When the band of the Ge-Si stretch of SiH3 bonded to Ge (mixed with the motion of the slab's own bonds; one mode per cell) at the reacting site after the step SiH4(g) → SiH3* + H* (at two bonded surface atoms (bare Ge and bare Ge)) on (110)-oriented silicon with hydrogen surface termination outside the reaction site (computational cell 1.3 nm² in area) is calculated with rev-vdW-DF2 (remark: the product may have lower forms), the wave number (harmonic) is 327 cm⁻¹.